First-principles data

Interstitial Ar in InAlP2 (space group P-4m2) was studied in HSE06, where its r_min(Ar–Al), charge state q = +2 equals 2.51 Å and its r_min(Ar–Al), charge state q = 0 equals 2.58 Å.